Calculated properties

Y2AlSi2(100) surface in Immm, no. 71, 8.1 Å thin film / MACE-MPA-0 (machine-learned potential) / surface energy: 1.3 J/m²
ordered Sc0.5In0.5N(110) surface in P4/mmm, no. 123, 6.8 Å thin film / WC / surface energy: 1.1 J/m²
CrSi in P213, (001) surface, 6.9 Å film / PBE (remark: doubtful) / surface energy: 2.1 J/m²
CuPN2 in I-42d, (110) surface, 9.3 Å film / r²SCAN / surface energy: 1.6 J/m²
In3AsSb2(100) surface in I-4m2, no. 119, 6.8 Å thin film / r²SCAN / surface energy: 0.5 J/m²
rock-salt TiN in Fm-3m, (001) surface, 14.7 Å film / MEAM (force field) / surface energy: 1.3 J/m²
Al2GaP2As(11-20) surface in P3m1, no. 156, 7.9 Å thin film / PBEsol (remark: doubtful: it includes the strain energy of another functional's geometry) / surface energy: 0.9 J/m²
YB2C2(101) surface in P4/mbm, no. 127, 8.8 Å thin film / PBEsol / surface energy: 2.1 J/m²
KCaCO3F(11-20) surface in P-6m2, no. 187, 12.7 Å thin film / PBE+D3 (remark: doubtful: it includes the strain energy of another functional's geometry) / surface energy: 0.6 J/m²
NiCu5(010) surface in C2/m, no. 12, 3.6 Å thin film / MACE-MPA-0 (machine-learned potential) / surface energy: 1.5 J/m²
perovskite BaZrS3(100) surface in Pnma, no. 62, 14.2 Å thin film / PBEsol / surface energy: 0.6 J/m²
TiVSi4(110) surface in F222, no. 22, 4.0 Å thin film / PET-MAD-S 1.6 (machine-learned potential) / surface energy: 2.0 J/m²
PtPdGeSi in Pmc21, (010) surface, 18.3 Å film / MS2 (remark: doubtful: it includes the strain energy of another functional's geometry) / surface energy: 1.8 J/m²
Mg5In(10-10) surface in P-62m, no. 189, 4.8 Å thin film / PET-OMat-S (machine-learned potential) / surface energy: 0.7 J/m²
LaSbO4 in Pbcn, (100) surface, 8.1 Å film / PBE+D3 / surface energy: 1.4 J/m²
Si2GeN4 in P21/m, (010) surface, 7.5 Å film / rSCAN (remark: doubtful: it includes the strain energy of another functional's geometry) / surface energy: 2.7 J/m²